Simulation summary

## Ta2O5 (Cmmm)
HSE06@PBE results
calculated widest gap in the density of states around EF: 4.009 eV
calculated HOMO-LUMO gap: 4.009 eV
experimental value: Ta2O5 (phase not stated): band gap 4.0 eV (approximate)

## Zr₂GeSiO₈ (P4̄m2, #115)
PBEsol results
unit-cell edge length a: 5.920 Å
unit cell dimension c: 8.397 Å

## Cd₂AsCl (R3m, #160)
PBEsol results
remark: doubtful
G_VRH: 9.30 GPa
Young's modulus (Voigt–Reuss–Hill average): 25.49 GPa
c11: 68.05 GPa
c12: 42.99 GPa
c13: 17.00 GPa
c33: 35.20 GPa

## Al₂InP₂As (112̄0) (P3m1, #156), 4.0 Å thick film
LDA results
calculated direct band gap: 2.122 eV